Calculated properties

| compound | space group | measured | theory | remark | result |
|---|---|---|---|---|---|
| Hf3Si2 | P4/mbm, no. 127 | - | r2SCAN | - | shear modulus G 105 GPa; elastic modulus 255 GPa |
| Au/InAs(001) metal-semiconductor junction | - | Au on InAs: Schottky barrier for holes = 0.47 eV (Fermi level above valence maximum at interface, from Schottky barrier data) | r2SCAN with HSE06 band edges | this method failed a lab check: a barrier's change between two contacts on one III–V crystal; this method failed a lab check: a barrier's change between two nitrides or other such compounds on Si or Ge | electron Schottky barrier -0.329 eV; hole Schottky barrier 0.579 eV |
| MgSe(100) [Fm-3m] on top of BaTiO3(11-20) [R3m] | - | - | r2SCAN+rVV10 | - | work of separation (WoS) 0.936 J m-2; smallest cross-interface atomic separation 2.02 Å; interface dipole 1.33 eV |
| Si0.6875Ge0.3125/Si on Si(001) | - | - | HSE06 + SOC | - | band offset CBM(Si) − CBM(Si0.6875Ge0.3125) -0.0993 eV; band offset VBM(Si0.6875Ge0.3125) − VBM(Si) 0.326 eV; theoretical band gap E_g of Si0.6875Ge0.3125 0.896 eV; theoretical band gap E_g of Si 1.12 eV |
| MgS(100) [Fm-3m] with a Bi2TeO6(010) [Cmce] overlayer | - | - | r2SCAN+rVV10 with HSE06 band edges | - | band offset VBM(Bi2TeO6) − VBM(MgS) -0.921 eV; band offset CBM(Bi2TeO6) − CBM(MgS) -1.79 eV |
| Pt(111) [Fm-3m] on top of SrV2O6(100) [Pnma] | - | - | r2SCAN+rVV10 | - | smallest cross-interface atomic separation 1.99 Å; interface dipole -0.429 eV |
| Cu2O(110) [Pn-3m] with a Rb2CaH4(001) [I4/mmm] overlayer | - | - | r2SCAN+rVV10 with HSE06 band edges | - | band offset VBM(Rb2CaH4) − VBM(Cu2O) -1.64 eV; band offset CBM(Rb2CaH4) − CBM(Cu2O) 0.833 eV |
| Au(100) [Fm-3m]/V2Se9(110) [C2/c] Schottky contact | - | - | r2SCAN+rVV10 with HSE06 band edges | this method failed a lab check: a barrier's change between two metals on one substrate | electron Schottky barrier 0.809 eV; hole Schottky barrier 0.724 eV |